anisotropic Eliashberg theory in PBEsol run on Sc₃PbN (space group Pm3̄m) finished: superconducting critical temperature Tc (anisotropic Migdal–Eliashberg) = 1.2 K
anisotropic Eliashberg theory in PBEsol run on YAu₂Cd (space group Fm3̄m) finished: superconducting critical temperature Tc (anisotropic Migdal–Eliashberg) = 1.9 K